{"formula": "defective CaTiO3 in the perovskite structure with 1 O vacancy and 2 Ti-site Y per 8 f.u.", "case": "lowest arrangement found, stress-free, space group P1, pseudocubic axes a ≤ b ≤ c", "xc": "r2SCAN+rVV10", "remark": "not checked against measurements; the cell is polar, so this may be a frozen ferroelectric's response; includes local shifts around the defects", "ionic polarization calculated from formal charges [μC cm⁻²]": 20.7}
{"formula": "amorphous InGaZnO4", "case": "Ga atom (neighbours O at 1.83, 1.83, 1.97 and 2.23 Å; H at 1.70 Å; nearest metal In at 2.94 Å; 1.7 Å from the defect) at an O vacancy holding one H (charge +1; as H on metal; the missing O was bonded to 2 In and 1 Ga; nearest metals Ga at 1.9 Å, In at 2.1 Å, In at 2.7 Å, In at 3.5 Å and In at 3.6 Å)", "xc": "r²SCAN", "remark": "such values missed their lab check; a learned potential made the glass", "⁷¹Ga quadrupole coupling C_Q (eQV_zz/h) [MHz]": -20.8, "asymmetry η_Q of the quadrupole coupling tensor": 0.42}
{"formula": "ZrHfO4", "sg": "Pc", "case": "interstitial hydrogen atom next to an interstitial hydrogen atom (H_i–H_i), polar orthorhombic phase, Hf and Zr in alternate (001) planes, charge 0, atom: O with 2 Hf at 2.14 to 2.32 Å and 2 Zr at 2.18 to 2.20 Å, 2.3 Å from the defect", "xc": "r²SCAN", "ground-state q_Bader(O) [e]": -1.34, "Bader charge difference Δq of O (defective minus pristine crystal) [e]": 0.00}
{"formula": "amorphous In-Ga oxide (In:Ga = 1:1)", "case": "Ga atom (bonded to 5 O; to 4 O without the defect; 3.49 Å from the defect) at interstitial H (charge -1; as H on metal; nearest metals In at 1.7 Å, In at 2.0 Å, Ga at 3.2 Å, Ga at 3.5 Å and In at 3.5 Å)", "xc": "LAK on r2SCAN geometries", "remark": "such values missed their lab check; a learned potential made the glass; usually not the lowest form at this charge; includes a lasting rearrangement of the glass", "⁷¹Ga quadrupole coupling C_Q (eQV_zz/h) [MHz]": -9.1}
{"formula": "silyl-transfer reaction TiF4 + SiH4 → Ti(SiH3)F3 + HF in the gas phase", "xc": "PBE0-D3(BJ)//ωB97X-D3(BJ)", "remark": "not checked against measurements", "H(TS) − H(separated reactants) at 298 K on the singlet (S = 0) surface [kJ/mol]": 190.7}
{"formula": "HF adspecies on the Si termination of tetragonal WSi2(112)", "xc": "detailed balance with unit sticking on optB88-vdW//rev-vdW-DF2", "remark": "the same calculation in rev-vdW-DF2 missed its lab check on binding energies", "log10 k_des (s⁻¹) at 200 °C": 11.3, "log10 k_des (s⁻¹) at 300 °C": 11.7, "log10 k_des (s⁻¹) at 400 °C": 11.9}
{"formula": "gas-phase reaction HfCpCl3 + C6H5OH → Hf(OC6H5)Cl3 + CpH", "case": "second reactant: a molecular model of a phenolic hydroxyl; surface modeled: an oxidised carbon mask, or a resist", "xc": "transition-state theory with Eckart tunneling on PBE0-D3(BJ)//ωB97X-D3(BJ)", "remark": "not checked against measurements", "base-10 logarithm of the limiting high-pressure rate constant k_∞ in cm³ molecule⁻¹ s⁻¹ at 100 °C": -25.9, "base-10 logarithm of the limiting high-pressure rate constant k_∞ in cm³ molecule⁻¹ s⁻¹ at 200 °C": -23.9, "base-10 logarithm of the limiting high-pressure rate constant k_∞ in cm³ molecule⁻¹ s⁻¹ at 300 °C": -22.5, "base-10 logarithm of the limiting high-pressure rate constant k_∞ in cm³ molecule⁻¹ s⁻¹ at 400 °C": -21.5}
{"formula": "organosilicate glass (SiCOH) with CH2 as a quarter of its bridges (modelled as Si32C16O48H32)", "case": "reaction Si-O + HBr → Si-Br + H-O of one molecule with one Si-O bond, at one 1.62 Å bond picked as typical, with the attacked Si bonded to 4 O, and the leaving O to 2 Si at an angle of 136° to the bond, before the molecule comes", "xc": "r2SCAN+rVV10", "remark": "the glass is a bond-switching model", "Bader atomic charge Q of the attacked silicon centre [e]": 3.26, "net atomic charge of the leaving O from Bader analysis [e]": -1.64}
{"formula": "[Ni(C3H4N2)(OH)(H2O)4]+ in water", "case": "octahedral, triplet, ligand bound by 1 ring N, protonated at ring N; ligand, in any protonation state: pyrazole", "xc": "ωB97M-V/SMD//B3LYP-D4 with no outer waters", "IAO charge on Ni [e]": 1.37, "intrinsic atomic orbital charge on the pyrazole ligand [e]": 0.06, "mean IAO charge of the aqua ligands [e]": 0.08, "net charge of the coordinated OH group in the intrinsic atomic orbital basis [e]": -0.76, "IAO partial charge of the most positively charged hydrogen atom [e]": 0.430, "electron spin population at the nickel centre": 1.76}
{"formula": "tetragonal (P42/nmc) Hf0.5Zr0.5O2 co-doped with 12.5 at.% In and 12.5 at.% Nb (cation basis)", "case": "stress-free, one quasi-random Hf12Zr12In4Nb4O64 cell", "xc": "r²SCAN", "remark": "not checked against measurements", "shortest pseudocubic lattice parameter [Å]": 5.076, "intermediate pseudocubic lattice parameter [Å]": 5.082, "pseudocubic long-axis length [Å]": 5.279}
{"formula": "CH3NH(ads) → CH3(ads) + NH(ads) on Si-terminated t-MoSi2(112)", "xc": "optB88-vdW//rev-vdW-DF2", "remark": "not checked against measurements", "ΔE_rxn (species adsorbed separately) [eV]": -0.86}
{"formula": "hydroxylated (001) surface of monoclinic HfO2 with 7.6 bridging OH groups per nm²", "case": "N atom (in C8H25HfN4; bonded to 2 C and Hf, and to Hf of the surface) of reacted Hf(NMe2)4 (turned into C8H25HfN4 (with H from the slab, on Hf and O)), coverage 0.95 per nm²", "xc": "r2SCAN+rVV10", "remark": "other products may be lower", "length of the N–C bond [Å]": 1.47, "length of the N–Hf bond [Å]": 2.20, "bond length between adsorbate N and surface Hf [Å]": 2.40, "height relative to the topmost heavy atom of the surface before adsorption [Å]": 1.2}
{"formula": "single gas-phase pair of neutral Xe and Au atoms", "case": "lowest electronic state found, relative to the separate atoms", "xc": "scalar-relativistic Hartree-Fock", "remark": "not checked against measurements", "interaction potential at an internuclear distance of 0.9 Å [eV]": 574.3, "interaction potential at an internuclear distance of 1 Å [eV]": 365.9, "interaction potential at an internuclear distance of 1.1 Å [eV]": 234.1, "interaction potential at an internuclear distance of 1.2 Å [eV]": 151.1, "interaction potential at an internuclear distance of 1.3 Å [eV]": 98.71, "interaction potential at an internuclear distance of 1.4 Å [eV]": 65.22}
{"formula": "[NbOF3(OH)(H2O)]⁻(aq)", "case": "octahedral, singlet", "xc": "B3LYP-D4/C-PCM with 12 explicit outer waters", "d_avg(Nb–F) [Å]": 1.970, "mean bond length ⟨Nb–O_oxo⟩ [Å]": 1.753, "mean Nb–OH bond distance [Å]": 1.965, "d_avg(Nb–OH₂) [Å]": 2.380, "H-bond count with outer waters (solute as donor)": 3, "no. of H-bonds accepted from outer H₂O": 7}
{"formula": "SiH2I2 adsorbed on Ni/Si-terminated NiSi(111) precovered with 2.6 Si per nm²", "case": "1.16 nm² cell", "xc": "rev-vdW-DF2", "intramolecular I–Si bond length of the adsorbed species [Å]": 2.46, "intramolecular Si–H bond length of the adsorbed species [Å]": 1.49}
{"formula": "h-BN", "sg": "P63/mmc", "case": "interstitial W", "xc": "r2SCAN+rVV10 with HSE06 band edges", "remark": "a lower state may be missing; such peaks were too low in GaN", "emission peak energy for radiative electron capture in charge state +1 [eV]": 2.53}
{"formula": "Mo self-adatom on Mo(110) with 25 at.% Sb in the outermost layer", "xc": "PBEsol", "remark": "not checked against measurements; the added element's arrangement is assumed", "activation barrier for atomic exchange between the adatom and the surface layer [eV]": 0.445}
{"formula": "(benzene)(1,3-cyclohexadiene)ruthenium adsorbed on bare RuO2(110)", "case": "coverage 0.85 per nm², intact", "xc": "r2SCAN+rVV10", "remark": "this method missed its lab check; partly dissociated, with a bond stretched by over 18%; the slab's magnetism is unchecked; the slab's magnetism is probably much exaggerated; at best metastable, as a reacted form is lower in r2SCAN+rVV10", "E_ads (negative for stable adsorption) [eV]": -1.81}
{"formula": "hexafluoroacetylacetone (enol) adsorbed on bare Si0.5Ge0.5(100), with buckled dimers (p(2×2))", "case": "coverage 0.82 per nm², intact", "xc": "r2SCAN+rVV10", "remark": "one random arrangement of the alloy", "net Bader charge of the adsorbate [e]": -1.30, "E_vac(after adsorption) − E_vac(before adsorption) [eV]": 0.07}
{"formula": "TiAl3", "sg": "I4/mmm", "case": "titanium-on-aluminum antisite defect (TiAl), site of multiplicity 4 and symmetry -4m2, D022 structure", "xc": "r2SCAN + dilute-defect thermodynamics", "remark": "not checked against measurements; uses lower magnetic states in which it wasn't relaxed", "E_f^eff (300 °C, stoichiometric) [eV]": 1.85, "apparent activation energy of defect formation at 300 °C for a 0.2 at.% Al excess [eV]": 3.18, "apparent activation energy of defect formation at 300 °C for a 0.2 at.% Ti excess [eV]": 0.50}
{"formula": "HfO2 (polar orthorhombic, No. 29) doped with Al on 6.25% of cation sites and F on 3.12% of anion sites", "case": "stress-free, one quasi-random Hf30Al2O62F2 cell", "xc": "r²SCAN", "remark": "not checked against measurements", "a [Å]": 5.259, "lattice parameter b [Å]": 5.010, "c-axis lattice constant [Å]": 5.049}
{"formula": "gas-phase H⁺ formation via e⁻ + WH → W + H⁺ + 2e⁻", "xc": "PBE0-D3(BJ)//ωB97X-D3(BJ)", "remark": "not checked against measurements; a ground state's spin is unsure", "thermochemical threshold at 0 K [eV]": 16.39}
{"formula": "gas-phase dissociation NHSiMe3⁺ (rearranged) → SiMe3 + NH⁺", "case": "parent molecule: trimethylsilylaminyl radical", "xc": "ωB97M-V//ωB97X-D3(BJ)", "remark": "not checked against measurements; a ground state's spin is unsure", "0 K dissociation energy [eV]": 11.86}
{"formula": "gas-phase reaction Mo(OtBu)6 + H2O → Mo(OH)(OtBu)5 + tBuOH", "xc": "transition-state theory on r2SCAN-D4//PBE0-D3(BJ)", "remark": "not checked against measurements; the barrier from the reactants' complex may be much higher", "log10 of the reaction frequency per molecule (s⁻¹) in 100 Pa of co-reactant at 200 °C": -15.7, "log10 of the reaction frequency per molecule (s⁻¹) in 100 Pa of co-reactant at 300 °C": -12.7, "log10 of the reaction frequency per molecule (s⁻¹) in 100 Pa of co-reactant at 400 °C": -10.6}
{"formula": "O vacancy in amorphous ZrO2 stack with Pt(111) electrodes", "case": "3.9 Å from the electrode's outer plane at interface 1, in the amorphous ZrO2, at a site bonded to 3 Zr, 9.9×10¹³ per cm²", "xc": "HSE06", "remark": "one site in one model; includes another atom's leaving its site; includes a wider rearrangement of the stack; run without spin; not checked against measurements", "E_form (E_F = electrode Fermi level, μ referenced to molecular O2) [eV]": 1.68, "energy cost of moving oxygen from this site to an interstitial site deep in the electrode (negative when favourable) [eV]": 2.57, "energy change on moving this site's O atom to the closer interface (negative if energetically favorable) [eV]": 0.29}
{"formula": "[MoO4]2- + C2H5NO2 = [MoO3(C2H4NO2)(OH)]2- (aqueous)", "case": "ligand, in any protonation state: glycinate", "xc": "ωB97M-V/SMD//B3LYP-D4 with 12 explicit outer waters plus a DLPNO-CCSD(T) correction found without them", "remark": "not checked against measurements, and ωB97M-V/SMD's mean absolute error on binding constants is 1.8 log units", "log K at 25 °C": -6.6}
{"formula": "single Ag atom adsorbed on clean TiC(100)", "case": "unreacted with the surface", "xc": "r2SCAN+rVV10", "remark": "this method missed its lab check", "−E_ads, relative to the free atom (positive for stable adsorption) [eV]": 1.82}
{"formula": "tetragonal (P42/nmc) Hf0.5Zr0.5O2 with Al on 3.12% of the cation sites, Y on 3.12% of the cation sites and compensating vacancies on 1.56% of the O sites", "case": "stress-free, one quasi-random Hf15Zr15AlYO63 cell", "xc": "r2SCAN+rVV10", "remark": "not checked against measurements; the tetragonal cell is distorted, and is tetragonal only on average", "K_VRH [GPa]": 175, "Hill-averaged shear modulus [GPa]": 55}
{"formula": "6-atom Pt cluster on bare β-Si3N4(0001)", "case": "lowest flat-lying form", "xc": "r2SCAN+rVV10", "remark": "the surface is metastable, as it has a lower form; the flat form isn't level", "minimum Pt–Pt distance within the cluster [Å]": 2.52, "shortest distance to a surface N atom [Å]": 1.93, "total Bader charge of the cluster [e]": -1.54, "μ_spin(cluster), Hirshfeld [Bohr magnetons]": 0.0, "cluster–support adhesion energy, E_adh (gas-phase cluster fixed in the adsorbed geometry as reference, positive for binding) [eV]": 21.17}
{"formula": "amorphous SiO2 bearing 4.1 OH per nm², with adsorbed TiBr4", "case": "coverage 0.69 per nm², intact", "xc": "RPBE-D3//r2SCAN+rVV10", "remark": "the same calculation in r2SCAN+rVV10 missed its lab check; one small patch, and a learned potential made the glass; the surface is metastable, as it has a lower form", "E_ads (negative for stable adsorption) [eV]": -0.72}
{"formula": "single gas-phase pair of neutral Kr and Pd atoms", "case": "lowest electronic state found, head-on collision, by centre-of-mass energy", "xc": "scalar-relativistic LDA", "remark": "not checked against measurements", "minimum approach distance at an energy of 1 eV [Å]": 1.938, "minimum approach distance at an energy of 3 eV [Å]": 1.814, "minimum approach distance at an energy of 10 eV [Å]": 1.613, "minimum approach distance at an energy of 30 eV [Å]": 1.390, "minimum approach distance at an energy of 100 eV [Å]": 1.129, "minimum approach distance at an energy of 300 eV [Å]": 0.902}
{"formula": "interstitial La in a-SiCN:H with 39 at.% H", "case": "charge 0, mean over cells' lowest sites", "xc": "r2SCAN+rVV10 on r2SCAN geometries", "remark": "not checked against measurements; the glass is a bond-switching model", "solution energy referenced to bulk La [eV]": -0.44, "solution energy relative to a free La atom [eV]": -4.65}